Computed values

AgLiSn2Br6 (space group R3), on the lattice of NaLiSn2Br6 by r²SCAN -> static k value 11.5